Calculated properties

Task: estimate the r2SCAN+U+rVV10 result for TlCu2OsCl8 (P-1).
Answer: Tl 6s projected DOS at the Fermi level (states/eV per Tl atom) 0.005, Tl 6p projected DOS at the Fermi level (states/eV per Tl atom) 0.007, Cu 3d projected DOS at the Fermi level (states/eV per Cu atom) 0.49, Os 5d projected DOS at the Fermi level (states/eV per Os atom) 0.28 and Cl 3p projected DOS at the Fermi level (states/eV per Cl atom) 0.10

Task: estimate the r2SCAN+rVV10 shifted to the HSE06 gap result for C4H14Na2O9S4 (Pc).
Answer: n (λ = 589 nm, E at 33° to c) 1.62, nb(589 nm) 1.62 and refractive index at 589 nm for light polarized at 27° to a 1.69

Q: What does r²SCAN give for L12 MnPd3 (Pm-3m)?
A: The ratio of absorption cross-section to particle volume for a small sphere suspended in water at wavelengths of 400 to 700 nm is 16 μm²/μm³ and the ratio of absorption cross-section to particle volume for a small sphere suspended in water at wavelengths of 700 to 1350 nm is 4.6 μm²/μm³.

Task: estimate the r2SCAN+rVV10 result for SnTaTe2 (P-6m2).
Answer: per-atom electron population of the occupied Te(5s) states 1.7, band center ε_5s − EF of occupied Te states -11.73 eV, per-atom electron population of the occupied Te(5p) states 4.2 and band center ε_5p − EF of occupied Te states -3.37 eV

Task: estimate the r²SCAN result for Hf4AuAlN2 (P-6m2).
Answer: real permittivity ε′ at 633 nm -1.6 and optical dielectric constant (imaginary part, 633 nm) 18

Q: What does r²SCAN give for YCoZn (Amm2)?
A: The magnetic moment is 0.03 μB per atom.

Q: What does r²SCAN give for K2CeUN4 (P2/m)?
A: The computed VBM–CBM gap is 1.28 eV.

Task: estimate the r²SCAN result for KSc2InS4 (P-6m2).
Answer: K-site Vzz -3.15 ×10²¹ V/m², (Vxx − Vyy)/Vzz at the K site 0.00, K quadrupolar coupling constant CQ (absolute value) 4.60 MHz, highest-frequency K NQR line 2.30 MHz, Sc-site Vzz 0.37 ×10²¹ V/m² and (Vxx − Vyy)/Vzz at the Sc site 0.00